Calculated properties

compound & case & theory & remark & result \\
\hline
polar o-phase (Pca21) HfO$_{2}$ (101) film with 4 layers of metal ions and vacuum on both sides & polarization along c, per 36 Å² cell: 3 H$_{2}$O on each side, 1 H⁺ removed from the positive side and added to the negative side & r2SCAN+rVV10 & not checked against measurements; sensitive to the arrangement of H; the k-mesh can miss a band edge & electron affinity (from the bulk band edge, polarization's positive face) 1.89 eV; electron affinity (from the bulk band edge, polarization's negative face) 0.74 eV \\
a free-standing (0001) film of 4 cation layers cut from α (corundum, R-3c) Al2O3 & indexed on a 4.8 × 4.8 × 13.0 Å cell, bare & one-shot HSE06 on r2SCAN+rVV10 orbitals and geometries & not checked against measurements; the k-mesh can miss a band edge & electron affinity (from the bulk band edge, mean of both faces) -0.68 eV \\
a free-standing (001) film of 12 cation layers cut from rutile (P42/mnm) TiO2 & bare & one-shot HSE06 on r2SCAN+rVV10 orbitals and geometries & not checked against measurements; one-shot gaps come out too wide in this compound; the k-mesh can miss a band edge & electron affinity (mean of both faces) 2.84 eV; theoretical band gap (counting any surface states) 4.05 eV \\
freestanding (110)-oriented monoclinic Hf$_{0.5}$Zr$_{0.5}$O$_{2}$ (P21/c) thin film with a thickness of 8 cation layers & layered order with Hf and Zr each on every other plane, no surface passivation & r2SCAN+rVV10 & not checked against measurements; the k-mesh can miss a band edge & electron affinity (from the bulk band edge, face with the higher vacuum level) 1.83 eV; electron affinity (from the bulk band edge, face with the lower vacuum level) 1.79 eV \\
freestanding (110) film of cubic-phase CeO$_{2}$ (fluorite, space group Fm-3m) with a thickness of 8 cation layers & clean surface & HSE06 on r2SCAN+rVV10 geometries & not checked against measurements; the k-mesh can miss a band edge & electron affinity (from the bulk band edge, mean of both faces) 2.62 eV \\
a free-standing (-111) film of 8 cation layers cut from monoclinic (P21/c) ZrO2 & in-plane lattice relaxed, with areas as cut, bare & r2SCAN+rVV10 & not checked against measurements; the k-mesh can miss a band edge & electron affinity (from the bulk band edge, mean of both faces) 3.02 eV \\
7-cation-layer free-standing (001) slab of α-PbO$_{2}$-structured SnO$_{2}$ (Pbcn) & indices based on a 4.7 × 5.7 × 5.2 Å unit cell, bare surfaces & r2SCAN+rVV10 & not checked against measurements; the k-mesh can miss a band edge & electron affinity (from the bulk band edge, mean of both faces) 6.30 eV \\
a free-standing (110) film of 10 cation layers cut from rock salt (Fm-3m) MgO & 2×2 cell, with 5 H2O taken up on each face per 50 Å² cell & r2SCAN+rVV10 & not checked against measurements; some molecules are loosely bound and turn easily; sensitive to the arrangement of H; the k-mesh can miss a band edge & electron affinity (from the bulk band edge, mean of both faces) 0.96 eV \\